Computed values

| formula | space group | theory | volume [A^3/atom] |
|---|---|---|---|
| Pb3S2Te | I4/mmm, #139 | r2SCAN+rVV10 | 29.1 |